With rev-vdW-DF2, we obtain for SiHCl2 on the Si-terminated (110) surface of Mo3Si precovered with 5.9 I/nm² (1.35 nm² cell) (remark: an adsorbed state may be short-lived) a d(Si_ads–Mo_surf), shortest of 2.56 Å, a shortest Si(adsorbate)–Si(surface) bond length of 2.91 Å, a d(Cl_ads–Si_surf), shortest of 2.48 Å, a longest Cl–Si bond in the adsorbed species of 2.24 Å and an intra-adsorbate Si–H bond length of 1.49 Å.
Calculations on SiBr2N(CH3)2 adsorbed on the (110) facet of tetragonal-phase MoSi2 terminated by molybdenum and silicon with rev-vdW-DF2 (remark: some starts fell apart, so it may be short-lived) yield a d(Si_ads–Mo_surf), shortest of 2.50 Å, a d(Br_ads–Mo_surf), shortest of 2.75 Å, an intra-adsorbate C–H bond length of 1.16 Å, a longest C–N bond in the adsorbed species of 1.46 Å, an intra-adsorbate N–Si bond length of 1.76 Å and a longest Si–Br bond in the adsorbed species of 2.63 Å.